Simulation summary

Task: estimate the PBEsol result for Fe5GaAl2 (space group P42/mmc).
Answer: net magnetic moment 0.55 μB/atom